Computed values

1. strontium tin oxide (Sr3SnO) (#194): an optimally tuned hybrid (PBE-based, with a spin-orbit correction) computed Eg^dir − Eg (optimally tuned hybrid) 0.08 eV
2. normal spinel magnesium indium sulfide: an optimally tuned hybrid (PBE-based, with a spin-orbit correction) computed Eg^dir − Eg (optimally tuned hybrid) 0.00 eV
3. lithium lanthanum indium selenide (Li2LaInSe4) (#121): an optimally tuned hybrid (PBE-based, with a spin-orbit correction) computed Eg^dir − Eg (optimally tuned hybrid) 0.46 eV
4. RbGaO2 (I-42d): an optimally tuned hybrid (PBE-based, with a spin-orbit correction) computed Eg^dir − Eg (optimally tuned hybrid) 0.04 eV